Calculated properties

According to DFT (PBEsol), a neutral Pb vacancy (site 2 of 4) in Pb8S4Se3Te [P-1] (32-atom cell, from the pure elements) has a formation enthalpy of 2.1 eV.
According to HSE06 hybrid DFT, Al_C^× (next to 6 Ti) in Ti3WAl2C2 [P3m1] (32-atom cell, μ_i = μ_i(pure element)) (remark: doubtful: it includes the strain energy of another functional's geometry) has a formation enthalpy of 6.8 eV.
At the BEEF-vdW level, v_Sc^× (site 5 of 5) in MgSc14Hf [P4/mmm] (32-atom cell, μ_i = μ_i(pure element)) (remark: doubtful: it includes the strain energy of another functional's geometry) shows a formation enthalpy of 1.8 eV.
According to HSE06 hybrid DFT, H_i^× in Ba3Mg2Al7 [C2/m] (36-atom cell, μ_i = μ_i(pure element)) (remark: doubtful: it includes the strain energy of another functional's geometry) has a formation enthalpy of 0.1 eV.
At the r²SCAN+D3(BJ) level, v_Ga^× (site 2 of 4) in In4Ga4Se7Te [P1] (32-atom cell, μ_i = μ_i(pure element)) shows a formation enthalpy of 2.4 eV.
At the TM level, H_i^× in Zn2PBr [I-42d] (32-atom cell, μ_i = μ_i(pure element)) (remark: doubtful: it includes the strain energy of another functional's geometry) shows a formation enthalpy of 1.5 eV.
According to AM05, v_Mn^× (site 2 of 3) in Mn3WO6 [R3] (40-atom cell, μ_i = μ_i(pure element)) (remark: doubtful: it includes the strain energy of another functional's geometry) has a formation enthalpy of 0.7 eV.
According to r2SCAN meta-GGA, v_Cu^× in MgSc4PtCu2 [R-3m] (32-atom cell, μ_i = μ_i(pure element)) has a formation enthalpy of 1.3 eV.
According to DFT (PBEsol), a neutral H interstitial in Ba2AlTaO6 [Fm-3m] (40-atom cell, from the pure elements) has a formation enthalpy of 2.5 eV.
At the r2SCAN meta-GGA level, a neutral S-on-Bi antisite (3-fold site) in a sheet of Bi2Sb2S3Se3 (30-atom cell, from the pure elements) shows a formation enthalpy of 1.6 eV.
According to DFT-LDA, a neutral In vacancy in Hf4InGeN2 [P-6m2] (32-atom cell, from the pure elements) (remark: doubtful: it includes the strain energy of another functional's geometry) has a formation enthalpy of 2.8 eV.
According to DFT (PBEsol), In_Sb^× (4-fold site) in Ca2Pd4InSb3 [P-4m2] (30-atom cell, μ_i = μ_i(pure element)) has a formation enthalpy of 0.1 eV.
According to r²SCAN+D3(BJ)-ATM, v_Br^× (site 2 of 2) in Cs4HClBr2 [P2/m] (32-atom cell, μ_i = μ_i(pure element)) has a formation enthalpy of 4.6 eV.
According to DFT-LDA, v_Ga^× (next to 3 As and 1 Sb) in In5Ga2As3Sb4 [Cm] (42-atom cell, μ_i = μ_i(pure element)) (remark: doubtful: it includes the strain energy of another functional's geometry) has a formation enthalpy of 2.2 eV.
According to DFT (PBEsol), Ta_Zr^× (site 2 of 4) in Zr2Ta2AlC3 [P3m1] (48-atom cell, μ_i = μ_i(pure element)) has a formation enthalpy of 0.1 eV.
At the DFT-LDA level, Ni_i^× in NiSn2 [Fm-3m] (Ni-rich limit, 24-atom supercell) (remark: doubtful: it includes the strain energy of another functional's geometry) shows a formation enthalpy of 1.0 eV.
According to HSE06 hybrid DFT, a neutral native vanadium interstitial in VRuCoSi3 [R3m] (24-atom cell, μ_i = μ_i(pure element)) (remark: doubtful: it includes the strain energy of another functional's geometry) has a formation enthalpy of -2.1 eV.
According to r²SCAN+rVV10, a neutral Ni vacancy (next to 2 Ir, 2 Ni and 6 Si) in Ir3Ni5Si8 [Cm] (32-atom cell, from the pure elements) has a formation enthalpy of 2.4 eV.
According to HSE06 hybrid DFT, Mn_i^× in manganese tungsten oxide [Cmcm] (36-atom cell, μ_i = μ_i(pure element)) (remark: not the ground state; doubtful: two programs disagree under PBEsol) has a formation enthalpy of 2.3 eV.
According to DFT-LDA, a neutral Sn vacancy in Cd2SnS2Se [P3m1] (24-atom cell, from the pure elements) (remark: doubtful: it includes the strain energy of another functional's geometry) has a formation enthalpy of 1.5 eV.
According to DFT (PBEsol), a neutral B interstitial in Zr4IrGa [I422] (24-atom cell, from the pure elements) has a formation enthalpy of 0.4 eV.
At the DFT-LDA level, a neutral Rh vacancy (11-fold site) in Rh3Ga4 [R-3m] (28-atom cell, Rh-rich) (remark: doubtful: it includes the strain energy of another functional's geometry) shows a formation enthalpy of 1.5 eV.
At the r2SCAN meta-GGA level, v_O^× (site 2 of 4) in LiScAs2O7 [C2] (33-atom cell, μ_i = μ_i(pure element)) shows a formation enthalpy of 2.4 eV.
According to PET-OMat-S+D3(BJ) (machine-learned potential), v_Se^× (site 3 of 3) in HfSn2Se6 [P-3m1] (36-atom cell, μ_i = μ_i(pure element)) has a formation enthalpy of 1.5 eV.